Computed values

crystal & symmetry & case & functional & cell parameter a [angstrom] & unit-cell edge length b [angstrom] & unit-cell edge length c [angstrom] & ⟨d$_{NN}$⟩ (dopant site, 7-fold coordination) [angstrom] & ΔV$_{atom}$/V$_{atom}$ [%] \\
\hline
Bi$_4$V$_2$O$_{11}$ & P$\bar{1}$, No. 2 & substitutional Mg impurity at the Bi site (site 2 of 2), site fraction 1/8 & DFT-HSE06 & 5.694 & 5.661 & 8.133 & 2.346 & -4.734 \\